Simulation summary

DFT (r2SCAN) run on amorphous indium gallium zinc oxide with an atomic ratio of In:Ga:Zn = 2:1:2, O atom (bonded to 1 Ga and 2 Zn; 2.95 Å from the defect) at two interstitial H from a split H2 (charge 0; as one H on metal and a hydroxyl; the metals nearest to either H are In at 1.9 Å, Zn at 2.4 Å, Zn at 2.4 Å, Zn at 2.5 Å and Zn at 2.5 Å) (remark: such values missed their lab check; a learned potential made the glass) finished: quadrupole coupling C_Q of ¹⁷O = -3.07 MHz, field-gradient asymmetry η = 0.89
hybrid DFT (HSE06) run on N2OSi2 [Cmc21, no. 36], Al–O defect pair (Al(Si)–O(N)), charge -1, spin 1/2, about C1 symmetry, nucleus: O with 2 Si at 1.62 to 1.63 Å, 1.62 Å from the atom with the most spin (remark: this charge is never the stable one) finished: isotropic ¹⁷O hyperfine coupling a = -39.4 MHz, axial ¹⁷O hyperfine coupling b (A∥ = a + 2b) = -14.2 MHz, quadrupole coupling eQVzz/h of ¹⁷O = -4.54 MHz, field-gradient asymmetry η = 0.55, net spin on the atom (in its Voronoi cell) = 0.087 electrons, net s spin on the atom (in its PAW sphere) = 0.005 electrons
RPBE//rev-vdW-DF2 run on the reaction TiCpCl3* → TiCpCl2* + Cl* on Si-terminated C54-TiSi2(111) precovered with 8.8 Si per nm², 1.36 nm² cell finished: energy of the transition state relative to the gas-phase reactant = 1.05 eV, energy of the transition state less that on the clean surface, both relative to the gas = -0.38 eV
DFT (r2SCAN) run on diffusion of the pair of substitutional Sb and a vacancy on Si sites along the coincidence interface of tetragonal MoSi2(110) with Ti-terminated TiN(111), matched at 4:9 surface cells, rotated by 0.1°, TiN strained by 0.9% and 0.6% (remark: this method missed its lab check; an idealized interface) finished: migration barrier (along [-111]) = 2.58 eV, migration barrier (in the plane, perpendicular to [-111]) = 2.58 eV, migration barrier in the easiest direction minus the bulk's = 1.61 eV, migration barrier in the easiest direction minus the bulk's, plus the segregation energy = 0.30 eV
hybrid DFT (HSE06) run on interstitial H in the HfO2/Ge(001) interface region, depth 7.0 Å in Ge at interface 1 (top (001) Ge face against HfO2), bonded to 2 Ge in charge state +1 and to 1 Ge in charge state -1 (remark: one site in one model; this method missed its lab check) finished: transition level above valence band of Ge (+1/-1) = 0.33 eV, transition level below conduction band of Ge (+1/-1) = 0.33 eV, transition level above valence band of amorphous HfO2 (+1/-1) = 2.13 eV, transition level below conduction band of amorphous HfO2 (+1/-1) = 3.42 eV
LC-ωPBE-D3(BJ)/SMD//B3LYP-D4 run on aqueous cleavage of the In-O bond of In(OH)2(H2O)-OGa(OH)2(H2O) (a cluster model of an oxide of In, Ga, Zn or Sn, such as IGZO or ITO) by oxalic acid, 3 additional explicit waters, etchant concentration 1 mol/L, via initial coordination of the entering group to the metal (remark: this method missed its lab check; the metal has fewer neighbors than in many solids, so may react far more easily than its film; the metal may hold too few waters; ωB97M-V's barriers on metals are below measured ones; forms with a further bridge, which can be much lower, were left out) finished: Gibbs energy barrier at 25 °C (largest rise from the reactants or any minimum reached first) = 52.2 kJ/mol, log10 of the Eyring rate per bond in s⁻¹ (25 °C, 1 mol/L of etchant) = 3.6
r2SCAN on HSE06 geometries run on monoclinic HfO2 [P21/c, no. 14], Zr–vacancy defect pair (Zr(Hf)–V(O)), q = -1, S = 1/2, 4-fold coordinated O site with a mean Hf–O distance of 2.20 Å, approximate C1 symmetry finished: net spin on all the Hf atoms = 0.34 electrons, net spin on all the O atoms = 0.28 electrons, net spin on all the Zr atoms = 0.39 electrons
r2SCAN on HSE06 geometries run on low quartz (O2Si), Mg–K defect pair (Mg(Si)–K(i)), charge 0, spin 1/2, about C1 symmetry, nucleus: O with 1 Si at 1.63 Å and 1 Mg at 1.88 Å, with the most spin (remark: HSE06, which gave the structure, may spread the hole too far; in a test radical the isotropic part was over 25% off the all-electron value) finished: isotropic ¹⁷O hyperfine coupling a = -75.9 MHz, axial ¹⁷O hyperfine coupling b (A∥ = a + 2b) = -87.7 MHz
transition-state theory on rev-vdW-DF2 run on isolated Si adatom on the bare RuO2(110) surface (remark: the same calculation in r2SCAN+rVV10 missed its lab check on barriers) finished: rate per path of hopping in the second easiest direction (25 °C) = 7.5e-11 s⁻¹, rate per path of hopping in the second easiest direction (100 °C) = 2.7e-06 s⁻¹, rate per path of hopping in the second easiest direction (250 °C) = 0.42 s⁻¹, rate per path of hopping in the second easiest direction (400 °C) = 320 s⁻¹
r2SCAN+rVV10 with HSE06 band edges run on orthorhombic Sb2Se3 [Pnma], interstitial N, in the growth that favours it most, with chemical potentials relative to the elements of -1.03 eV for N (remark: a lower state may be missing; not checked against measurements) finished: formation energy with Fermi level at valence band top (charge -3) = 5.68 eV, formation energy with Fermi level in mid gap = 2.96 eV
LAK on r2SCAN geometries run on underdense amorphous InGaZnO4 of density 5.24 g/cm³, In atom (bonded to 4 O; to 5 O without the defect; 3.30 Å from the defect) at interstitial H (charge -1; as a hydroxyl; nearest metals Zn at 2.5 Å, Zn at 2.6 Å, In at 2.8 Å, Ga at 2.9 Å and Zn at 3.1 Å) (remark: such values missed their lab check, which had only other elements; a learned potential made the glass; the structure isn't a minimum in HSE06; metals trap two of the electrons, and in HSE06 such forms are almost never as stable as charge +1) finished: quadrupole coupling C_Q of ¹¹⁵In = 205 MHz
DFT (r2SCAN) run on single Al interstitial in a-C:H with 36% H content, charge state 0, averaged over cells (remark: the glass is a bond-switching model) finished: Bader charge of Al (at the start of migration) = 2.26 e, net spin moment (at the start of migration) = 1 μB, distance from Al to its nearest atom (at the start of migration) = 1.79 Å, strain energy of the glass (at the start of migration) = 3.78 eV
HSE06-D3(BJ)//r2SCAN+rVV10 run on F-terminated Si(100)-(2×1), one F per dimer atom, etch step F(g) → F (on the site's own Sn), with none of the surface's bonds parted (the first reaction of F• near the Sn-Si back bond of (*Si)2SnF2; once the site has reacted with 1 F2; Sn in place of the reacting Si atom), in-plane supercell area: 1.18 nm2 (remark: not checked against measurements; its electronic state is in doubt) finished: reaction energy (from the separated reactants to the product) = -2.70 eV
DD-PBE0 on HSE06 geometries run on β-N4Si3, Si-site Sc, charge 0, spin 1/2, about Cs symmetry, nucleus: N with 3 Si at 1.71 to 1.74 Å, 2.74 Å from the atom with the most spin, mean of 2 alike finished: isotropic ¹⁴N hyperfine coupling a = 0.36 MHz, axial ¹⁴N hyperfine coupling b (A∥ = a + 2b) = 1.43 MHz, quadrupole coupling eQVzz/h of ¹⁴N = -2.28 MHz, net spin on the atom (in its Voronoi cell) = 0.021 electrons
HSE06 on r2SCAN+rVV10 geometries run on AlN (wurtzite), Be content 12.5% and Ge content 12.5% of cation sites, zero pressure, one Al36Be6Ge6N48 SQS (remark: this method missed its lab check) finished: calculated band gap (counting any defect levels) = 4.28 eV
a mean-field microkinetic model on r2SCAN+rVV10//rev-vdW-DF2 (worse than guessing on published processes) run on thermal atomic layer deposition of CoAl from Co2(CO)8 followed by Al(CH3)3 on the mixed Al/Co-terminated CoAl(110) surface, doses: 10 Pa for 2 s then 100 Pa for 10 s, with 5 s purges (remark: this model missed its lab check; growth from the precursor alone may be false; the model has no sink for the precursor's carbon, so any that stays limits growth; the slab's lower magnetic state isn't used; no growth of CoAl, with solid C favoured; that may be false, as this functional puts deposition too far uphill; not yet steady) finished: net Al growth per cycle (400 °C) = 0.024 atoms/nm²
r2SCAN on HSE06 geometries run on 4H-CSi, Si-site Pd, 4H polytype, charge +1, spin 1/2, on the hexagonal site of Si, about C3v symmetry, nucleus: C with 4 Si at 1.88 to 1.89 Å, 2.95 Å from the atom with the most spin, mean of 3 alike (remark: in a test radical the isotropic part was over 25% off the all-electron value) finished: isotropic ¹³C hyperfine coupling a = 11.3 MHz, axial ¹³C hyperfine coupling b (A∥ = a + 2b) = 2.74 MHz
rev-vdW-DF2 run on the reaction H2O* + I* → HI* + OH* on Al-terminated Ni2Al3(10-11) finished: O-H distance in the transition state (breaking bond) = 2.84 Å, H-I distance in the transition state (forming bond) = 1.64 Å, magnitude of the transition state's imaginary frequency (rigid slab) = 127 cm-1, net Bader charge on the adsorbate in the transition state = -0.97 e, zero-point correction to the forward barrier = -0.13 eV
rev-vdW-DF2 run on H adatom on Ir(211) with a preadsorbed methylcyclopentadienyl coverage of 1.6 nm⁻², periodic surface cell of 1.82 square nanometres (remark: this method missed its lab check on clean surfaces; the clean surface's cell may differ in width) finished: change in adsorption energy from the clean surface (positive if weaker) = 0.01 eV
HSE06 ΔSCF on r2SCAN+rVV10 geometries run on bare, unpassivated (1-102) surface of the α polymorph of Al2O3, C atom (in C5H7O2; bonded to 3 H and C; one of 2 alike) of reacted acetylacetone (enol) (split into C5H7O2 (on Al) and H (on O)), coverage 0.82 × 10¹⁴ cm⁻² (remark: not checked against measurements; other products may be lower) finished: core-level C 1s binding-energy shift (relative to C bonded to 3 H and C in gaseous Hacac, a mean over 2 such atoms) = -0.64 eV
DD-PBE0 on HSE06 geometries run on zinc-blende BN, C–O defect pair (C(B)–O(N)), charge -1, spin 1/2, about Cs symmetry, nucleus: N with 3 B at 1.48 to 1.49 Å, 2.32 Å from the atom with the most spin finished: isotropic ¹⁴N hyperfine coupling a = 31.6 MHz, axial ¹⁴N hyperfine coupling b (A∥ = a + 2b) = 4.60 MHz, quadrupole coupling eQVzz/h of ¹⁴N = -2.62 MHz, net spin on the atom (in its Voronoi cell) = 0.080 electrons
r2SCAN + transition-state theory run on interstitial H in amorphous Sn-Zn oxide (Sn:Zn = 1:1), mean over sites (remark: a learned potential made the glass; not checked against measurements; in r2SCAN it would probably ionise first at some sites) finished: log10 of the lowest-barrier hop's rate per second (charge -1, H moves among the metals, at 100 °C) = 1.1, log10 of the lowest-barrier hop's rate per second (charge -1, H moves among the metals, at 250 °C) = 4.5, log10 of the lowest-barrier hop's rate per second (charge -1, H moves among the metals, at 400 °C) = 6.4
harmonic transition-state theory on optB88-vdW//rev-vdW-DF2 run on cyclo[CH(O)CH2CH2CHCHCH2CH2CH](ads) + O(ads) → cyclo[C(O)CH2CH2CHCHCH2CH2CH](ads) + OH(ads) on Pt(111) (remark: the same calculation in rev-vdW-DF2 missed its lab check on barriers) finished: log10 of the forward rate constant in s⁻¹ (200 °C, per site at unit coverages) = -1.5, log10 of the forward rate constant in s⁻¹ (300 °C, per site at unit coverages) = 1.1, log10 of the forward rate constant in s⁻¹ (400 °C, per site at unit coverages) = 2.9, log10 of the backward rate constant in s⁻¹ (300 °C, per site at unit coverages) = -7.0
DFT (r2SCAN) run on amorphous In-Zn oxide (In:Zn = 1:5), O atom (bonded to 4 Zn; 3.11 Å from the defect) at an O vacancy with one H 2.6 Å away (charge +1; as H on metal; the missing O was bonded to 1 In and 3 Zn; the metals nearest to the vacant site are Zn at 2.4 Å, Zn at 2.6 Å, Zn at 2.7 Å, In at 2.9 Å and Zn at 3.1 Å) (remark: such values missed their lab check; a learned potential made the glass; includes a lasting rearrangement of the glass) finished: quadrupole coupling C_Q of ¹⁷O = -2.51 MHz, field-gradient asymmetry η = 0.80